We ran r2SCAN+U on NaNiMn2O6 in C2/m and found that its calculated Eg^dir is 1.28 eV.

When TaHgI2Br5 in P1, no. 1 is calculated with hybrid DFT (HSE06), the calculated Eg^dir is 2.63 eV.

When MnSrCs4Te4 in I222, no. 23 is calculated with DFT (PBE), the calculated Eg^dir is 1.83 eV.

When ReTiCa2O6 in P21/c, no. 14 is calculated with DFT (r2SCAN), the calculated Eg^dir is 0.69 eV.

When AuK2P in Cmcm, no. 63 is calculated with hybrid DFT (HSE06), the calculated Eg^dir is 1.47 eV, the mass density is 4.43 g/cm3 and the energy relative to competing phases is -54 meV per atom.

We ran hybrid DFT (HSE06) on ZnTl2Se4 in I-4, no. 82 and found that its calculated Eg^dir is 1.02 eV.

When V2YK2RbO8 in P-3m1, no. 164 is calculated with hybrid DFT (HSE06), the calculated Eg^dir is 5.11 eV.

When AuRb4Cl5 in C2/m, no. 12 is calculated with hybrid DFT (HSE06), the calculated Eg^dir is 5.34 eV.